According to optB88-vdW//r²SCAN+rVV10, the reaction O-H* + Ru(EtCp)2 → O-Ru(EtCp)* + EtCpH (Ru(EtCp)2 = bis(ethylcyclopentadienyl)ruthenium) at a full inhibitor layer of bis(dimethylamino)dimethylsilane (bound by SiMe2(NMe2)2 + H* → SiC4H12N* + C2H7N; 1.8 per nm²), less one molecule per cell, on a-Al2O3 with a surface OH coverage of 7.2 per nm² (A = 1.11 nm² per cell) (remark: not checked against measurements; an unconfirmed saddle; one patch of a glass that a learned potential made; the slab has a lower form) has a transition-state energy referenced to the reactants at infinite separation of 0.39 eV, a transition-state energy relative to the adsorbed state of 1.82 eV and a change in transition-state energy on inhibition, inhibited minus uninhibited, most favourable site on each surface of -0.15 eV.
At the r²SCAN molecular dynamics level, one impact of a neutral 35 eV Ar atom on monoclinic-phase HfO2(-111) without adsorbates (incident along the normal, aimed at a point 0.1 Å from the highest atom, which is O, on a line that passes 0.10 Å from O at the top and 1.82 Å from Hf 0.9 Å below the top, slab at 0 K, depths below the host's highest atom, negative above it) (remark: one trajectory, not a mean) shows a depth of the incident particle at 1 fs of -3.32 angstrom, a depth of the incident particle at 6 fs of -2.67 angstrom, a depth of the incident particle at 11 fs of -2.02 angstrom, a depth of the incident particle at 16.5 fs of -1.38 angstrom, a depth of the incident particle at 20.5 fs of -1.01 angstrom and a depth of the incident particle at 26.1 fs of -0.71 angstrom.